{"formula": "Sr-Ga-Sn compound Sr₃GaSn₃", "sg": "C2/m, no. 12", "xc": "DFT-r2SCAN", "resistivity times mean free path along worst axis [×10⁻¹⁶ Ω m²]": 118}